With r²SCAN, we obtain for PrPtSi [I41md] a density ρ of 9.30 g/cm^3, an energy relative to the most stable decomposition products of -60 meV/atom and a Fermi-level density of states of 0.67 per eV per atom. Calculations on CaCuP [P63/mmc] with r²SCANh yield an atomic volume of 18.4 Å³/atom. Calculations on CsV3O6 [P21/m] with r²SCAN yield an atomic volume of 15.8 Å³/atom. Calculations on monoclinic K2Zn3O4 [C2/c] with HSE yield a calculated electronic band gap of 3.12 eV. With r²SCAN, we obtain for Ba2CaO2F2 [I4/mmm] a magnetization M of 0.00 μ_B/atom. With r²SCAN+rVV10, we obtain for monoclinic KVO2(SO4)·3H2O (001) [P21] a semilocal EA of 4.38 eV and a semi-local DFT ionization potential (IP) of 7.65 eV. Calculations on hexagonal NaBC [P-6m2] with r²SCAN yield an atomic volume of 9.5 Å³/atom. Calculations on hexagonal AuHg2 (20-21) [P63/mmc] with r²SCAN+rVV10 (remark: perhaps lowered by a distortion) yield a specific surface energy of 0.47 J/m².